Calculated properties

r2SCAN+rVV10 gives an unsupported 8-cation-layer (011) slab cleaved from ferroelectric o-HfO2 (Pca21) (polar axis c, with 3 H2O taken up on each face per 37 Å² cell) (remark: not checked against measurements) a polar displacement ratio u_mid/u_bulk (mid-film component along u_bulk) of 68 %, an in-plane polar displacement of cations relative to anions at the film centre (magnitude) of 0.205 Å and a polar cation shift u⊥ w.r.t. anions (film center, toward the + face) of 0.073 Å.
r2SCAN+rVV10 gives cubic zinc-blende ZnO with 16.7% of the cations substituted by Mg (stress-free, one quasi-random Zn40Mg8O48 cell) a Zn effective coordination number of 4.0, an average bond distance of Zn to its bonded neighbors of 1.968 Å, a Mg effective coordination number of 4.0, an average bond distance of Mg to its bonded neighbors of 1.957 Å, an O effective coordination number of 4.0 and an average bond distance of O to its bonded neighbors of 1.966 Å.
DFT-r2SCAN gives interstitial Be in amorphous TaN (relaxed from the largest voids, mean over sites) (remark: this method missed its lab check; a learned potential made the glass; single hops understate the barrier to diffusion) a minimum migration energy for one hop of 1.26 eV and a solution energy at the transition state of the lowest-barrier hop (bulk Be reference) of 0.88 eV.
r2SCAN+rVV10 gives the reaction Si-O + NH3 → Si-NH2 + H-O of one molecule with one Si-O bond in amorphous SiOCN containing 11 atomic percent hydrogen (modeled as Si40O40N18C10H14) (at one 1.65 Å bond picked for a low transition state and for a low product, with the attacked Si bonded to 2 O and 2 N, and the leaving O to 2 Si at an angle of 134° to the bond) (remark: not checked against measurements; the glass is a bond-switching model) a reactant complex energy with respect to the isolated molecule and the empty glass of -0.65 eV.
ωB97M-V//ωB97X-D3(BJ) predicts that F⁺ fragment ion production via e⁻ + WH2F4 → WH2F3 + F⁺ + 2e⁻ in the gas phase (remark: not checked against measurements) has a thermodynamic threshold (T = 0 K) of 22.21 eV.
DFT-r2SCAN predicts that a Zn atom (bonded to 4 O; 3.24 Å from the defect) at an O vacancy holding one H (charge +1; as H on metal; the missing O was bonded to 2 In and 2 Zn; nearest metals In at 2.2 Å, Zn at 2.3 Å, Zn at 3.2 Å, In at 3.3 Å and Ga at 3.5 Å) in a-InGaZnO4 at a low density of 5.24 g/cm³ (remark: not checked against measurements; a learned potential made the glass; includes a lasting rearrangement of the glass; without the cell's charged background, about 0.2 eV higher per unit of positive charge; with the core hole its sign may differ) has an initial-state Zn 1s core-level shift (CLS) from the mean Zn binding energy in the defect-free film of 0.22 eV and a Zn 1s binding energy shift in the initial-state approximation, relative to the same atom without the defect of 0.57 eV.
transition-state theory on HSE06-D3(BJ)//r2SCAN+rVV10 predicts that the etch step (*Si)2(*SiCl)Si• + CH3F(g) → (*Si)2(*SiCl)SiF + CH3(g) (the dangling bond taking F from CH3F) on Si(100)-(2×1), with one Cl on each dimer atom (1.18 nm² cell) (remark: this method missed its lab check on barriers; its electronic state is in doubt; semilocal DFT tends to lower or remove radicals' barriers) has a log10 of the elementary-step rate per free surface site in s⁻¹ from the gas at p = 1 Torr and T = 25 °C of -6.1, a log10 of the elementary-step rate per free surface site in s⁻¹ from the gas at p = 1 Torr and T = 250 °C of -2.0, a log10 of the elementary-step rate per free surface site in s⁻¹ from the gas at p = 1 Torr and T = 600 °C of 0.5, a log₁₀ of the surface reaction rate constant k (s⁻¹) from the adsorbed state at 25 °C of 0.2 and a log₁₀ of the surface reaction rate constant k (s⁻¹) from the adsorbed state at 250 °C of 5.3.
harmonic transition-state theory on rev-vdW-DF2 predicts that the reaction Rh(acac)3* → Rh(CH3C(O)CHC(CH2)O)(acac)2* + H* on Rh(111) precovered with 7.6 H per nm² (1.57 nm² cell, acac: acetylacetonate) (remark: this method missed its lab check on clean surfaces' barriers; any barrier to entering the layer is left out; may be too fast, as any rise to the separated fragments isn't counted) has a log10(reaction probability per collision from the gas) at 300 °C, site blocking by the layer ignored of 0.0.
DFT (LDA) gives a (001)-oriented anatase TiO2/ZrO2 superlattice (1 and 1 cation planes in turn, stress-free, space group C2, the ideal anatase cell's axes a ≤ b, single domain at 0 K and fixed strain) (remark: the same calculation in r2SCAN+rVV10 missed its lab check; the cell is polar, so this may be a frozen ferroelectric's response) a min. principal dielectric constant (static) of 15.0, an intermediate principal static dielectric constant of 29.9 and a highest principal value of the static permittivity tensor of 82.4.
B2GP-PLYP-D3(BJ)//ωB97X-D3(BJ) gives the O⁻ + CBr⁺ ion-pair channel of gas-phase COBr under electron impact (remark: not checked against measurements) a thermodynamic threshold (T = 0 K) of 14.92 eV.
PBE0-D3(BJ)//ωB97X-D3(BJ) gives the gas-phase dissociative electron attachment e⁻ + Pt(MeCp) → Pt + MeCp⁻ (remark: not checked against measurements; a ground state's spin is unsure) a thermodynamic threshold (T = 0 K) of 1.08 eV.
DFT-r2SCAN predicts that N-doped amorphous Ga-Zn-O (one N_O, Ga:Zn = 1:1) (charge 0, with N bonded to Ga at 1.88 Å, Ga at 1.92 Å, Zn at 1.96 Å) (remark: a learned potential made the glass) has a Bader charge q_Bader of that N of -1.18 e.